DFT results

* clean copper (111) surface, reaction Mo(NtBu)2(NMe2)2 → Mo(NtBu)(NMe2)2* + NtBu* (Mo(NtBu)2(NMe2)2 = bis(tert-butylimido)bis(dimethylamido)molybdenum), cell footprint 1.48 nm², gas pressure set to 10 Pa: transition-state theory on optB88-vdW//r2SCAN+rVV10 (remark: r2SCAN+rVV10 missed its lab check on sticking probabilities; the product can fall back, so it assumes a further step that takes 1 s; with estimated vibrations) log10 of the site-normalised net rate (s⁻¹) at 150 °C, parallel reactions not considered -1.8, log10 of the site-normalised net rate (s⁻¹) at 250 °C, parallel reactions not considered -2.5, log10 of the site-normalised net rate (s⁻¹) at 350 °C, parallel reactions not considered -4.0, log10 of the site-normalised net rate (s⁻¹) at 450 °C, parallel reactions not considered -5.7